DFT results

Q: What does rev-vdW-DF2 give for HCHO* → HCO* + H* on Ru(0001) precovered with 1.3 dmpd nm⁻² (1.59 nm² cell, dmpd: 2,4-dimethylpentadienyl) (remark: this method missed its lab check on clean surfaces' barriers)?
A: The transition-state energy relative to the adsorbed reactant is 0.31 eV.